PBEsol run on rhombohedral Cd₅SeTe₄ (R3m, no. 160), (010) surface plane, 9.3 Å film (remark: doubtful: it includes the strain energy of another functional's geometry) finished: specific surface energy = 0.26 J m⁻²
r²SCAN run on ZrSn₂SeS₅, two-dimensional crystal finished: average nearest-neighbor distance ⟨d_NN⟩ = 2.583 angstrom, height difference Δz between the highest and lowest atoms = 3.116 angstrom, cell length a = 3.700 angstrom, lattice constant b = 19.34 angstrom, average distance from S to its 3 nearest neighbors = 2.584 angstrom, average distance from Se to its 3 nearest neighbors = 2.691 angstrom